[transition-state theory on optB88-vdW//r²SCAN+rVV10] bare Mo(110) slab, reaction MoO2Cl2 → MoOCl2* + O* at a full inhibitor layer of CF3COOH (bound by CF3COOH → C2OF3* + O* + ½ H2; 3.9 per nm²), lateral cell area 1.54 nm², under 10 Pa of gas (remark: not checked against measurements; its electronic state is in doubt; with estimated vibrations): Arrhenius activation energy of the reaction from the adsorbed state at 400 °C = 0.37 eV, log10 k_fwd (k_fwd in s⁻¹, adsorbed reactant) at 400 °C = 10.5, log10 of the rate constant of the reverse reaction in s⁻¹ at 400 °C = 12.2, base-10 logarithm of the per-site forward rate in s⁻¹ at 400 °C, assuming no reverse reaction = 4.2